Al2B8Ba4Cl3NaO18 (P42nm); DFT (r2SCAN); magnetic moment: 0.00 Bohr magnetons per atom
Ca3Ge2Mg6Si3(11-23) slab (P63/m); DFT (r2SCAN); surface formation energy: 0.91 J m⁻²
Ca8Mg2NiPt (Imm2), wavelength: 633, thickness: 10; DFT (r2SCAN); average C_abs/V of a small sphere in water (λ = 400–700 nm): 48.0 μm² per μm³; average C_abs/V of a small sphere in water (λ = 700–1350 nm): 6.0 μm² per μm³; avg. imaginary dielectric constant from band-to-band transitions (800–2500 nm): 31.8
AuCdCuSiTe4 (I-4), temperature: 600, bands: hse06, carriers: electrons, doping: 19; strained cells' stresses (r2SCAN+rVV10); AMSET input longitudinal modulus: 83 GPa
Bi2S4Sn (Pnma); Meep, on r2SCAN with the gap of HSE06; wire grid polarizer contrast ratio at 365 nm: 48.5 dB; optical transmission through the wire-grid polarizer (WGP) at 365 nm: 56 %
Cs2Hg2MgTe4 (I222); r2SCAN+rVV10; volume per atom: 37.6 Å3/atom
Cs3CuO3 (C2/m); r2SCAN+U; E_f: -1.14 eV per atom
BiSbTh (P4/nmm); r2SCAN+rVV10; volume per atom: 30.7 Å3/atom
AlBeF5 (C2/c); DFT (r2SCAN); density: 2.91 g cm⁻³; ΔE vs. competing phases: 5 meV per atom; E_coh: 5.39 eV per atom
AlHf2Nb(0 0 1) slab (Cmcm); DFT (r2SCAN); E_vac − E_F: 4.31 eV
ordered ZnSn0.5Ge0.5N2 (Pc); DFT (r2SCAN); ε_∞ (r2SCAN): 6.16
C6La2Sr (P21); phonons at Γ and the response to a field (r2SCAN); static dielectric constant used in AMSET: 27.6; effective polar phonon frequency in energy units: 39 meV